First-principles data

Q: What does PET-OMat-S (machine-learned potential) give for Rb$_2$AuCl (R3m)?
A: The ΔE$_f$ is -1.15 eV atom⁻¹.

Q: What does HSE06 hybrid DFT give for Sc$_2$GeSb (R-3m)?
A: The softest optical mode frequency at q = 0 (negative if unstable) is 129.5 cm^-1.

Task: estimate the r²SCAN+D4 result for BaCdO$_2$ (Pnma).
Answer: ΔE$_f$ -2.09 eV atom⁻¹

Task: estimate the DFT-LDA result for B$_4$PAsSb$_2$ (I-42m) (+3% isotropic strain within the (001) plane).
Answer: volume 15.5 Å3/atom